Computed values

Lu2CdS4 in Pnma, no spin | r²SCAN+rVV10 | mass per unit volume 5.97 g/cc | cohesion energy 5.13 eV atom⁻¹; vs observed: Lu2CdS4 (spinel, Fd-3m): density = 5.91 g/cm³ (calculated from lattice parameters)
ZnS3 in P-42_1m | r2SCAN | mass per unit volume 2.57 g/cc | E_hull (compound itself excluded from the hull) 140 meV atom⁻¹ | cohesion energy 2.93 eV atom⁻¹
SrPdO2 in P4/mmm | r2SCAN | mass per unit volume 6.66 g/cc | E_hull (compound itself excluded from the hull) 80 meV atom⁻¹ | cohesion energy 4.71 eV atom⁻¹
lithium orthomolybdate in Pnma | r2SCAN | mass per unit volume 3.11 g/cc | E_hull (compound itself excluded from the hull) 36 meV atom⁻¹ | cohesion energy 5.17 eV atom⁻¹; vs observed: Li2MoO4 (R-3): density = 3.03 g/cm³ (single crystal)
rock-salt lanthanum mononitride | r2SCAN | mass per unit volume 6.80 g/cc | cohesion energy 5.88 eV atom⁻¹; vs observed: density = 6.73 g/cm³, cohesive energy = 6.26 eV per atom
PtZnSn in F-43m | r2SCAN | mass per unit volume 10.75 g/cc | E_hull (compound itself excluded from the hull) 8 meV atom⁻¹ | cohesion energy 3.96 eV atom⁻¹ | density of states at the Fermi level 0.36 per eV per atom
nickel disulphide in C2/c | r²SCAN+rVV10 | mass per unit volume 4.47 g/cc | E_hull (compound itself excluded from the hull) 152 meV atom⁻¹ | cohesion energy 3.99 eV atom⁻¹ | density of states at the Fermi level 0.10 per eV per atom; vs observed: NiS2 (Pa-3): density = 4455 kg/m³
OsIr in Pmma | r2SCAN | mass per unit volume 22.52 g/cc | cohesion energy 7.60 eV atom⁻¹ | density of states at the Fermi level 0.77 per eV per atom